Calculated properties

With PBEsol ΔSCF on r2SCAN+rVV10 geometries, we obtain for a surface Ta atom (bonded to 2 H and 10 Ta, and to P of the adsorbate; 0.2 Å above the adsorbate-free surface's top heavy atom) beside reacted PH3 (split into P (on Ta) and 3 × H (on Ta)) on bare Ta(110) (coverage 0.81 per nm²) (remark: its lab check passed, but had no case like this; other products may be lower) a core-level Ta 4f7/2 binding energy (from the Fermi level, calibrated to one measured line) of 22.35 eV and a core-level Ta 4f7/2 binding-energy shift (relative to the substrate's own line) of 0.78 eV.